Calculated properties

* amorphous In-Ga-Zn oxide (In:Ga:Zn = 1:3:6), Ga atom (bonded to 4 O; 3.27 Å from the defect) at interstitial H (charge -1; as H on metal; nearest metals Ga at 1.6 Å, Zn at 2.1 Å, In at 2.7 Å, Zn at 3.2 Å and Ga at 3.3 Å): r2SCAN (remark: such values missed their lab check; a learned potential made the glass; usually not the lowest form at this charge; includes a lasting rearrangement of the glass) ⁷¹Ga NMR quadrupolar coupling parameter C_Q -17.2 MHz, EFG asymmetry parameter η 0.57
* gaseous RhC22H38N4 in the saturated vapor over solid Rh2(C11H19N2)4 (C11H19N2 has SMILES CC(C)(C)c1cc(C(C)(C)C)[n-]n1), molecular solid, space group: C2/c, formula units per primitive cell: 2: PBE0-D4//rev-vdW-DF2 (remark: the same calculation in rev-vdW-DF2 missed its lab check on differences between like compounds; melting and decomposition are ignored; this method overstates metal-organics' vapor pressures, on average over tenfold) molar fraction at a saturation vapour pressure of 1 Torr 5.5e-14